Calculated properties

crystal; system; functional; remark; result
amorphous In-Ga-Zn oxide (In:Ga:Zn = 3:1:1); O atom (bonded to 3 In and 1 Zn at 2.03 to 2.24 Å), defect-free, quenched sample 7; r²SCAN with semicore states; "such values missed their lab check; a learned potential made the glass"; C_Q (e²qQ/h) of ¹⁷O 2.21 MHz
non-crystalline Ga-Zn oxide of metal composition Ga:Zn = 1:1; "O atom (bonded to 1 Ga and 2 Zn; 3.15 Å from the defect) at an O vacancy holding two H (charge 0; as two H on metals; the missing O was bonded to 1 Ga and 2 Zn; nearest metals Ga at 1.8 Å, Zn at 2.0 Å, Zn at 2.1 Å, Zn at 2.8 Å and Zn at 3.7 Å)"; DFT-r2SCAN; "such values missed their lab check; a learned potential made the glass"; "C_Q (e²qQ/h) of ¹⁷O 5.27 MHz; EFG asymmetry parameter η 0.81"
non-crystalline In-Zn oxide of metal composition In:Zn = 5:1; "O atom (bonded to 3 In; 3.75 Å from the defect) at interstitial H (charge -1; as a hydroxyl; nearest metals Zn at 2.2 Å, In at 2.4 Å, In at 2.5 Å, In at 2.7 Å and In at 3.1 Å)"; DFT-r2SCAN; "such values missed their lab check; a learned potential made the glass; the structure isn't a minimum in HSE06; it may ionize in a larger cell; metals trap two of the electrons, and in HSE06 such forms are almost never as stable as charge +1; includes a lasting rearrangement of the glass"; "C_Q (e²qQ/h) of ¹⁷O 5.70 MHz; EFG asymmetry parameter η 0.18"
amorphous In-Ga-Zn-O (In:Ga:Zn = 1:4:1); "O atom (bonded to 3 Ga; 2.66 Å from the defect) at interstitial H (charge -1; as H on metal; nearest metals In at 1.8 Å, Ga at 2.2 Å, Ga at 2.5 Å, Ga at 2.7 Å and In at 2.8 Å)"; LAK on r²SCAN geometries; "such values missed their lab check; a learned potential made the glass; usually not the lowest form at this charge; includes a lasting rearrangement of the glass"; C_Q (e²qQ/h) of ¹⁷O 4.88 MHz
amorphous In-Ga-Zn oxide (In:Ga:Zn = 10:1:1); O atom (bonded to 3 In and 1 Zn at 2.03 to 2.37 Å), defect-free, quenched sample 5; r²SCAN with semicore states; "such values missed their lab check; a learned potential made the glass"; C_Q (e²qQ/h) of ¹⁷O 2.43 MHz
amorphous In-Zn oxide (In:Zn = 1:2); "O atom (bonded to 1 In and 3 Zn; 3.66 Å from the defect) at an O vacancy holding one H (charge -1; as H on metal; the missing O was bonded to 3 Zn; nearest metals Zn at 1.7 Å, Zn at 1.7 Å, Zn at 2.8 Å, Zn at 3.1 Å and In at 3.1 Å)"; LAK on r²SCAN geometries; "such values missed their lab check; a learned potential made the glass; it may ionize in a larger cell; metals trap two of the electrons, and in HSE06 such forms are almost never as stable as charge +1; includes a lasting rearrangement of the glass"; C_Q (e²qQ/h) of ¹⁷O 2.49 MHz
non-crystalline In-Zn oxide of metal composition In:Zn = 1:1; "O atom (bonded to 4 Zn; 3.73 Å from the defect) at an O vacancy with one H 3.6 Å away (charge -1; as H on metal; the missing O was bonded to 1 In and 3 Zn; the metals nearest to the vacant site are In at 2.0 Å, Zn at 2.1 Å, In at 2.4 Å, In at 2.6 Å and Zn at 3.1 Å)"; HSE06 on r²SCAN geometries; "such values missed their lab check; a learned potential made the glass; it may ionize in a larger cell; metals trap two of the electrons, and in HSE06 such forms are almost never as stable as charge +1"; C_Q (e²qQ/h) of ¹⁷O 2.63 MHz
amorphous In-Ga-Zn-O (In:Ga:Zn = 1:2:1); "O atom (bonded to 2 In and 2 Zn; 2.86 Å from the defect) at an O vacancy (charge 0; the missing O was bonded to 1 In and 2 Ga; nearest metals Ga at 1.5 Å, Ga at 1.6 Å, In at 2.3 Å, Zn at 2.9 Å and Zn at 2.9 Å)"; HSE06 on r²SCAN geometries; "such values missed their lab check; a learned potential made the glass; the sign means little, as η is near 1"; C_Q (e²qQ/h) of ¹⁷O -2.16 MHz
amorphous In-Ga-Zn-O (In:Ga:Zn = 1:3:2); "O atom (bonded to 1 In, 2 Ga and 1 Zn; to 1 In, 1 Ga and 1 Zn without the defect; 2.65 Å from the defect) at interstitial H (charge -1; as H on metal; nearest metals Zn at 1.7 Å, Zn at 1.7 Å, Ga at 2.6 Å, Ga at 3.0 Å and Zn at 3.6 Å)"; DFT-r2SCAN; "such values missed their lab check; a learned potential made the glass; usually not the lowest form at this charge"; "C_Q (e²qQ/h) of ¹⁷O 2.42 MHz; EFG asymmetry parameter η 0.68"
amorphous In-Ga-Zn-O (In:Ga:Zn = 1:3:6); "O atom (bonded to 1 Ga and 2 Zn; 2.95 Å from the defect) at an O vacancy (charge +2; the missing O was bonded to 1 Ga and 2 Zn; nearest metals Zn at 1.8 Å, Ga at 2.4 Å, Zn at 2.5 Å, Zn at 2.7 Å and Ga at 2.8 Å)"; DFT-r2SCAN; "such values missed their lab check; a learned potential made the glass; includes a lasting rearrangement of the glass"; "C_Q (e²qQ/h) of ¹⁷O -5.48 MHz; EFG asymmetry parameter η 0.77"
non-crystalline In-Ga oxide of metal composition In:Ga = 1:5; "O atom (neighbours Ga at 1.80 Å (which has 4 O), Ga at 1.93 Å (5 O), Ga at 1.93 Å (4 O); 3.21 Å from the defect) at interstitial H (charge -1; as H on metal; nearest metals Ga at 1.5 Å, Ga at 2.3 Å, Ga at 2.9 Å, Ga at 3.3 Å and In at 3.4 Å)"; LAK on r²SCAN geometries; "such values missed their lab check; a learned potential made the glass; usually not the lowest form at this charge"; "C_Q (e²qQ/h) of ¹⁷O 5.01 MHz; EFG asymmetry parameter η 0.83"
non-crystalline In-Ga oxide of metal composition In:Ga = 2:1; "O atom (bonded to 1 In and 2 Ga; 1.75 Å from the defect) at an O vacancy holding one H (charge +1; as H on metal; the missing O was bonded to 1 In and 2 Ga; nearest metals In at 1.6 Å, Ga at 1.9 Å, Ga at 3.2 Å, In at 3.2 Å and Ga at 3.3 Å)"; LAK on r²SCAN geometries; "such values missed their lab check; a learned potential made the glass; includes a lasting rearrangement of the glass"; C_Q (e²qQ/h) of ¹⁷O 5.29 MHz
amorphous In-Ga-Zn oxide (In:Ga:Zn = 1:1:2); "O atom (bonded to 1 In, 1 Ga and 2 Zn; 3.27 Å from the defect) at an O vacancy (charge 0; the missing O was bonded to 1 Ga and 2 Zn; nearest metals Zn at 1.6 Å, Ga at 1.6 Å, Zn at 2.1 Å, Zn at 3.3 Å and Ga at 3.3 Å)"; HSE06 on r²SCAN geometries; "such values missed their lab check; a learned potential made the glass; includes a lasting rearrangement of the glass"; C_Q (e²qQ/h) of ¹⁷O -2.36 MHz
amorphous InGaZnO4 quenched at 3 K/ps; "O atom (bonded to 1 In, 1 Ga and 2 Zn; 3.75 Å from the defect) at interstitial H (charge -1; as H on metal; nearest metals In at 1.8 Å, Zn at 2.5 Å, Ga at 2.9 Å, In at 3.1 Å and Ga at 3.1 Å)"; LAK on r²SCAN geometries; "such values missed their lab check; a learned potential made the glass; usually not the lowest form at this charge; includes a lasting rearrangement of the glass; the sign means little, as η is near 1"; C_Q (e²qQ/h) of ¹⁷O -3.04 MHz
amorphous Ga-Zn oxide (Ga:Zn = 2:1); O atom (bonded to 2 Ga and 1 Zn at 1.81 to 2.00 Å), defect-free, quenched sample 7; r²SCAN with semicore states; "such values missed their lab check; a learned potential made the glass"; C_Q (e²qQ/h) of ¹⁷O 5.70 MHz
amorphous In2O3 (a-In2O3); O atom (bonded to 4 In at 2.05 to 2.36 Å), melt-quench model no. 5, without defects; r²SCAN with semicore states; "such values missed their lab check; a learned potential made the glass"; C_Q (e²qQ/h) of ¹⁷O 2.61 MHz